Computed values

We ran HSE06 on the (11-20) surface of MnSc2MgO6 (space group R-3) (d_slab = 5.3 Å) and found that its average distance from each atom to its closest neighbor is 1.910 Å, its distance between the top and bottom atomic planes of the slab is 4.400 Å and its shortest interatomic distance is 1.771 Å.
We ran HSE06 on the (11-20) surface of NaHgF3 (space group R3c) (8.8 Å film) and found that its average distance from each atom to its closest neighbor is 2.176 Å, its distance between the top and bottom atomic planes of the slab is 7.670 Å and its shortest interatomic distance is 2.048 Å.
When the (010) surface of Sc2CuGe2 (space group C2/m) (6.0 Å film) is calculated with r²SCAN, the average distance from each atom to its closest neighbor is 2.565 Å, the distance between the top and bottom atomic planes of the slab is 4.603 Å and the shortest interatomic distance is 2.360 Å.
We ran r²SCAN on the (001) surface of FeNi2 (space group I41/amd) (10.5 Å film) and found that its average distance from each atom to its closest neighbor is 2.451 Å, its distance between the top and bottom atomic planes of the slab is 8.853 Å and its shortest interatomic distance is 2.418 Å.